First-principles data

[rev-vdW-DF2] amorphous SiO₂ with 4.1 OH/nm², band of the bend of OH bonded to Si (the highest in wavenumber of 3 such; one mode per cell) at the reacting site after the step (O)2Hf(NEtMe)2* + H2O → (O)2Hf(NEtMe)(OH)* + HNEtMe (earlier: Hf(NEtMe)4 binds at O-H and loses NEtMe as HNEtMe, then the grafted group loses NEtMe as HNEtMe to another O-H), in-plane cell area of 1.5 nm² (remark: not checked against measurements; one small patch, and a learned potential made the glass; the product may have lower forms): IR intensity per cell from the dynamic dipole normal to the surface = 34 km/mol